Calculations on a Si atom (bonded to 4 W of the surface) of reacted SiH2 (split into Si (on W) and 2 × H (on W)) on bare (110)-oriented tungsten surface (coverage 0.88 per nm²) with r2SCAN ΔSCF on r2SCAN+rVV10 geometries (remark: not checked against measurements; other products may be lower) yield a XPS chemical shift of Si 2p3/2 vs. Si bonded to 2 H in SiH2(g) (adsorbate-free surface work function added) of -5.26 eV, an initial-state Si 2p3/2 binding energy shift (vs. Si bound to 2 H in gaseous SiH2, work function of the adsorbate-free surface added) of -0.41 eV and a final-state (FS) term of the Si 2p3/2 CLS (ref. Si bound to 2 H in SiH2 gas, adsorbate-free surface WF added) of -4.85 eV. With PBEsol ΔSCF on r2SCAN+rVV10 geometries, we obtain for a Si atom (bonded to 2 C and 2 Cl, and to N of the surface) of intact adsorbed SiMe2Cl2 on bare TiN (100) substrate (coverage 0.86 per nm²) (remark: not checked against measurements; partly dissociated, with a bond stretched by over 18%; at best metastable, as a reacted form is lower) a core-level Si 2p3/2 binding-energy shift (relative to Si bonded to 2 C and 2 Cl in gaseous SiMe2Cl2, after adding the adsorbate-free surface's work function) of -3.07 eV. Calculations on a Si atom (bonded to 2 H and 2 C, and to 2 Cu of the surface) of intact adsorbed SiH2Me2 on bare Cu(111) (coverage 1.14 per nm²) with r2SCAN ΔSCF on r2SCAN+rVV10 geometries (remark: not checked against measurements) yield a core-level Si 2p3/2 binding-energy shift (relative to Si bonded to 2 H and 2 C in gaseous SiH2Me2, after adding the adsorbate-free surface's work function) of -1.19 eV, an initial-state part of the Si 2p3/2 shift (relative to Si bonded to 2 H and 2 C in gaseous SiH2Me2, after adding the adsorbate-free surface's work function) of 1.93 eV and a final-state (screening) part of the Si 2p3/2 shift (relative to Si bonded to 2 H and 2 C in gaseous SiH2Me2, after adding the adsorbate-free surface's work function) of -3.12 eV. Calculations on a Si atom (bonded to N and 3 C) of intact adsorbed SiMe3(NMe2) on bare Cu2O (111) substrate (coverage 0.81 per nm²) with PBEsol ΔSCF on r2SCAN+rVV10 geometries (remark: not checked against measurements; another termination may be more stable; the surface is metastable, as it has a lower form) yield a Si 2p3/2 core-level shift relative to Si bonded to N and 3 C in gas-phase SiMe3(NMe2) of 0.40 eV.